Computed values

Compound & Symmetry & Theory & Result \\
\hline
SrSb$_{2}$S$_{4}$ & P2$_{1}$/c, #14 & the study of doping limits (r2SCAN+rVV10, against HSE06's band edges) & n-type doping limit below the conduction-band bottom 0.77 eV; p-type doping limit above the valence-band top 0.19 eV; lower doping limit 0.19 eV \\
Zr7O11N2 & P1 & the study of doping limits (r2SCAN+rVV10, against HSE06's band edges) & n-type doping limit below the conduction-band bottom 1.73 eV; p-type doping limit above the valence-band top 2.93 eV \\
Bi4CdTe7 & P-3m1 & the study of doping limits (r2SCAN+rVV10, against HSE06's band edges) & n-type doping limit below the conduction-band bottom 0.217 eV; p-type doping limit above the valence-band top 0.36 eV \\
Cu2HgSnSeS3 & Cm & the study of doping limits (r2SCAN, against HSE06's band edges) & n-type doping limit below the conduction-band bottom -0.13 eV; p-type doping limit above the valence-band top 0.20 eV \\
stannite CuZn$_{2}$GaS$_{4}$ & - & the study of doping limits (r2SCAN, against HSE06's band edges) & n-type doping limit below the conduction-band bottom 0.83 eV; p-type doping limit above the valence-band top 0.37 eV; lower doping limit 0.37 eV \\
Zn2SbI & I-42d & the study of doping limits (r2SCAN+rVV10, against HSE06's band edges) & n-type doping limit below the conduction-band bottom 0.83 eV; p-type doping limit above the valence-band top 0.27 eV \\
chalcopyrite zinc germanium phosphide & I$\bar{4}$2d, #122 & the study of doping limits (r2SCAN, against HSE06's band edges) & n-type doping limit below the conduction-band bottom 0.23 eV; p-type doping limit above the valence-band top -0.15 eV \\
NdCuS$_{2}$ & P2$_{1}$/c, #14 & the study of doping limits (r2SCAN, against HSE06's band edges) & n-type doping limit below the conduction-band bottom 0.93 eV; p-type doping limit above the valence-band top -0.07 eV \\
Ca$_{2}$Zr$_{2}$O$_{5}$Cl$_{2}$ & I4/mmm, #139 & the study of doping limits (r2SCAN+rVV10, against HSE06's band edges) & n-type doping limit below the conduction-band bottom 0.62 eV; p-type doping limit above the valence-band top 1.50 eV \\
SrNb$_{8}$O$_{14}$ & Pbam, #55 & the study of doping limits (r2SCAN, against HSE06's band edges) & n-type doping limit below the conduction-band bottom -0.64 eV; p-type doping limit above the valence-band top -0.05 eV \\
Ti3O3N2 & Cmcm & the study of doping limits (r2SCAN+rVV10, against HSE06's band edges) & n-type doping limit below the conduction-band bottom 0.81 eV; p-type doping limit above the valence-band top 2.00 eV \\
CuIn$_{2}$AsSe$_{2}$ & I$\bar{4}$m2, #119 & the study of doping limits (r2SCAN+rVV10, against HSE06's band edges) & n-type doping limit below the conduction-band bottom -0.46 eV; p-type doping limit above the valence-band top 0.19 eV \\
Cu2CdSiS4 & Pmn21 & the study of doping limits (r2SCAN, against HSE06's band edges) & n-type doping limit below the conduction-band bottom 0.96 eV; p-type doping limit above the valence-band top 0.12 eV \\
GaAl$_{7}$N$_{8}$ & Cm, #8 & the study of doping limits (r2SCAN, against HSE06's band edges) & n-type doping limit below the conduction-band bottom 0.12 eV; p-type doping limit above the valence-band top 0.27 eV; higher doping limit 0.27 eV \\